formula, case, theory, remark, result
a-Si3N4 with 4.3 NH2/nm² and 4.3 NH/nm², "dicarbonyl(methylcyclopentadienyl)(nitrosyl)molybdenum adsorbed on a full inhibitor layer of acetic acid (bound by AcOH + NH2* → C2H3O2* + NH3; 4.3 per nm²), slab cell with a surface area of 1.16 nm²", transition-state theory on HSE06-D3(BJ)//r²SCAN+rVV10, not checked against measurements; one patch of a glass that a learned potential made; the slab has a lower form; with estimated vibrations, Arrhenius activation energy for molecular desorption (250 °C) 0.76 eV; common logarithm of k_des in s⁻¹ for the molecularly adsorbed species leaving intact at 150 °C 8.8; common logarithm of k_des in s⁻¹ for the molecularly adsorbed species leaving intact at 250 °C 10.6; common logarithm of k_des in s⁻¹ for the molecularly adsorbed species leaving intact at 350 °C 11.7
clean tungsten (110) surface, "tetraisopropoxohafnium adsorbed on a full inhibitor layer of (dimethylamino)trimethylsilane (bound by SiMe3(NMe2) → SiC5H14N* + ½ H2; 2.0 per nm²), slab cell with a surface area of 1.48 nm²", transition-state theory on optB88-vdW//r²SCAN+rVV10, not checked against measurements; with estimated vibrations, Arrhenius activation energy for molecular desorption (250 °C) 0.98 eV; common logarithm of k_des in s⁻¹ for the molecularly adsorbed species leaving intact at 150 °C 8.2; common logarithm of k_des in s⁻¹ for the molecularly adsorbed species leaving intact at 250 °C 10.5; common logarithm of k_des in s⁻¹ for the molecularly adsorbed species leaving intact at 350 °C 11.9
bare Ru(0001), "bis(ethylcyclopentadienyl)ruthenium adsorbed on a full inhibitor layer of pentanenitrile (bound by BuCN → C5H8N* + ½ H2; 2.5 per nm²), 1.57 nm² cell", transition-state theory on optB88-vdW//r²SCAN+rVV10, not checked against measurements; with estimated vibrations, Arrhenius activation energy for molecular desorption (250 °C) 0.95 eV; common logarithm of k_des in s⁻¹ for the molecularly adsorbed species leaving intact at 150 °C 6.9; common logarithm of k_des in s⁻¹ for the molecularly adsorbed species leaving intact at 250 °C 9.1; common logarithm of k_des in s⁻¹ for the molecularly adsorbed species leaving intact at 350 °C 10.5
amorphous SiO2 with 4.1 OH/nm², "Mo(C6H6)2 adsorbed on a full inhibitor layer of acetic acid (bound by AcOH + OH* → C2H3O2* + H2O; 3.4 per nm²), less one molecule per cell,, slab cell with a surface area of 1.45 nm²", transition-state theory on rev-vdW-DF2//r²SCAN+rVV10, not checked against measurements; a structure isn't fully relaxed; one patch of a glass that a learned potential made; the slab has a lower form; with estimated vibrations, Arrhenius activation energy for molecular desorption (250 °C) 0.39 eV; common logarithm of k_des in s⁻¹ for the molecularly adsorbed species leaving intact at 150 °C 11.8; common logarithm of k_des in s⁻¹ for the molecularly adsorbed species leaving intact at 250 °C 12.7
amorphous Al2O3 with 7.2 OH/nm², "bis(cyclopentadienyl)cobalt adsorbed, slab cell with a surface area of 1.11 nm²", transition-state theory on optB88-vdW//r²SCAN+rVV10, not checked against measurements; one patch of a glass that a learned potential made; the slab has a lower form, Arrhenius activation energy for molecular desorption (250 °C) 0.90 eV; common logarithm of k_des in s⁻¹ for the molecularly adsorbed species leaving intact at 150 °C 6.2; common logarithm of k_des in s⁻¹ for the molecularly adsorbed species leaving intact at 250 °C 8.3; common logarithm of k_des in s⁻¹ for the molecularly adsorbed species leaving intact at 350 °C 9.6; common logarithm of k_des in s⁻¹ for the molecularly adsorbed species leaving intact at 450 °C 10.6
bare Mo(110), "bis(ethylcyclopentadienyl)ruthenium adsorbed on a full inhibitor layer of acetylacetone (enol) (bound by Hacac → C5H7O2* + ½ H2; 3.3 per nm²), 1.54 nm² cell", transition-state theory on r²SCAN+rVV10, not checked against measurements; with estimated vibrations, "Arrhenius activation energy for molecular desorption (250 °C) 0.56 eV; log10 of the pre-exponential for desorption of the adsorbed molecule without reaction, in s⁻¹, at 250 °C 18.2; common logarithm of k_des in s⁻¹ for the molecularly adsorbed species leaving intact at 150 °C 11.5; common logarithm of k_des in s⁻¹ for the molecularly adsorbed species leaving intact at 250 °C 12.8"
clean platinum (111) surface, "MoCl5 adsorbed on a full inhibitor layer of acetic acid (bound by AcOH → C2H3O2* + ½ H2; 7.2 per nm²), slab cell with a surface area of 1.67 nm²", transition-state theory on rev-vdW-DF2//r²SCAN+rVV10, "not checked against measurements; each molecule is taken to wait as the bound ion; the adsorbed precursor is ionized, so this holds only at about one per cell; with estimated vibrations", Arrhenius activation energy for molecular desorption (400 °C) 1.03 eV; common logarithm of k_des in s⁻¹ for the molecularly adsorbed species leaving intact at 250 °C 6.9; common logarithm of k_des in s⁻¹ for the molecularly adsorbed species leaving intact at 400 °C 9.2; common logarithm of k_des in s⁻¹ for the molecularly adsorbed species leaving intact at 550 °C 10.6
"TiN(111), with a full layer of O in the places of the next N, and H on one O in three, carrying the product of O-H* + RuO4 → O* and (RuO4·H)*", "H2 adsorbed, 0.93 nm² cell", transition-state theory on optB88-vdW//r²SCAN+rVV10, not checked against measurements; a structure isn't fully relaxed; includes a rearrangement of the surface; the adsorbed molecule has a nearly broken bond; the reference surface relaxed to a lower form, Arrhenius activation energy for molecular desorption (250 °C) 0.85 eV; common logarithm of k_des in s⁻¹ for the molecularly adsorbed species leaving intact at 150 °C 5.6; common logarithm of k_des in s⁻¹ for the molecularly adsorbed species leaving intact at 250 °C 7.5; common logarithm of k_des in s⁻¹ for the molecularly adsorbed species leaving intact at 350 °C 8.8; common logarithm of k_des in s⁻¹ for the molecularly adsorbed species leaving intact at 450 °C 9.8